Simulation summary

[r²SCAN+U] monoclinic ZrVO4 in P2/c: volume = 10 Å³/atom
[r²SCAN+U] Li2Cu5Si4O14 in P-1: shear modulus μ = 53 GPa, E-modulus = 131 GPa
[r2SCAN meta-GGA] orthorhombic ordered MgTe0.75Se0.25 in Pmn2_1, (010) surface plane: ionization potential (IP) = 6.0 eV
[r2SCAN meta-GGA] ε-tantalum mononitride in P-62m: tensile strain at maximum stress = 32 %, ideal tensile strength along the c axis = 79.4 GPa
[HSE06 hybrid DFT] orthorhombic CaFeO(AsO4) in P2_12_12_1: heat of formation = -2.0 eV per atom
[HSE06, on rev-vdW-DF2's cells] trigonal PdThS2 in P3m1: HSE06 band gap change under 1% in-plane tensile strain = 13.7 meV
[r²SCAN+U] orthorhombic NaFe3O5 in Pnnm: largest atomic magnetic moment = 3.94 μB, Js = 0.00 T, FM stabilisation energy against the most favourable competing order = -188 meV per magnetic atom
[r²SCAN+rVV10] Rb2AsS3 in C2/m: magnetization M = 0.0 Bohr magnetons per atom
[r2SCAN meta-GGA] TbCoGa in Pnma: mass density = 9.02 g cm⁻³, energy above the convex hull of competing phases = 99 meV atom⁻¹, Fermi-level density of states = 0.55 per eV per atom
[r2SCAN meta-GGA] Li3FeSi2O7 in P21, (10-1) surface: γ_surf = 0.7 J/m2
[r2SCAN meta-GGA] monoclinic Mn2Fe3Ga3 in Cm: incompressibility = 119 GPa
[AMSET (on r²SCAN's bands)] ZrGeO3 in R-3: electron mobility in the cell = 28.0 cm²/(V s), hole mobility in the cell = 53.7 cm²/(V s)
[DFT (PBEsol)] tetragonal Pr2Mn3CoGe4 in P-4m2: mass density = 7.82 g cm⁻³, energy above the convex hull of competing phases = 25 meV atom⁻¹, Fermi-level density of states = 0.48 per eV per atom
[r2SCAN meta-GGA] tetragonal Nb2CoB2 in P4/mbm: heat of formation = -0.7 eV per atom
[diffusion Monte Carlo on cohesion (with LDA's fixed nodes)] orthorhombic AlSiCN in Pmc2_1: cohesive energy E_coh from diffusion quantum Monte Carlo = 5.96 eV per atom
[r2SCAN meta-GGA] orthorhombic strontium thioaluminate in Cccm: magnetization M = 0.0 Bohr magnetons per atom
[DFT (PBEsol)] CrB-type tantalum monoboride: relative excess of the density of states just below the Fermi level over that just above = -19.9 %, DOS on the side of EF with fewer states = 0.16 per eV per atom
[r2SCAN meta-GGA] SrAlSi5O2N7 in P1, (001) surface: γ_surf = 1.8 J/m2
[r2SCAN meta-GGA] Sc4Ag2O in I4/mmm: mass density = 5.18 g cm⁻³, energy above the convex hull of competing phases = 146 meV atom⁻¹, cohesive energy of the solid = 4.51 eV per atom, Fermi-level density of states = 0.88 per eV per atom
[diffusion Monte Carlo on cohesion (with LDA's fixed nodes, against r²SCAN)] rhombohedral ordered MgTe0.5Se0.5 in R3m: change in cohesive energy on going from DFT to diffusion QMC = 0.02 eV per atom
[r²SCAN+rVV10] orthorhombic Bi2GeO5 in Cmc2_1: incompressibility = 80 GPa
[r2SCAN meta-GGA] alpha-strontium orthophosphate in R-3m: magnetization M = 0.0 Bohr magnetons per atom
[r²SCAN+rVV10] orthorhombic ordered InAs0.25P0.75 in Amm2: volume = 26 Å³/atom
[r2SCAN meta-GGA] TiMnFe4 in F-43m, (210) surface: γ_surf = 2.4 J/m2
[r2SCAN meta-GGA] MgMnN2 in R-3m: largest atomic magnetic moment = 2.56 μB, Js = 0.00 T, FM stabilisation energy against the most favourable competing order = -38 meV per magnetic atom
[the RPA on formation and cohesion (on r²SCAN's orbitals)] rhombohedral SrLaTe2 in R-3m: RPA energy of formation ΔEf = -1.79 eV per atom
[RPBE] Mg4PtCu in I422, compare: mixture: V0 (RPBE) = 19.19 Å³/atom, RPBE formation energy = -0.411 eV per atom
[r2SCAN meta-GGA] metallic rhodium: heat of formation = 0.0 eV per atom
[derived from the RPA on the spins' coupling (on r²SCAN+U's orbitals)] triclinic Bi2FeGaO6 in P1: EFM − E_AFM for the lowest antiparallel configuration (RPA) = 70 meV per magnetic atom
[r2SCAN meta-GGA] pyroxene-type BiGaO3: mass density = 7.80 g cm⁻³, energy above the convex hull of competing phases = 16 meV atom⁻¹, cohesive energy of the solid = 4.41 eV per atom
[r2SCAN meta-GGA] tetragonal Fe2Pt in I4/mmm: incompressibility = 197 GPa
[r2SCAN meta-GGA] orthorhombic ScSBr in Pmmn: magnetization M = 0.0 Bohr magnetons per atom